crystal  symmetry  case  functional  remark  log₁₀(N_vac/N_host) for a trapped Cl fraction of 0.5 at T = 100 °C  log₁₀(N_vac/N_host) for a trapped Cl fraction of 0.5 at T = 400 °C  log₁₀(N_vac/N_host) for a trapped Cl fraction of 0.5 at T = 800 °C
Ti2N  P42/mnm  Cl trapped at a vacancy of Ti  r2SCAN  not checked against measurements; the lowest interstitial has a host atom off its site, which may take a high barrier to reach; in the undisturbed crystal it would dissolve less, bind to vacancies more strongly and perhaps move faster  -34.4  -19.2  -12.1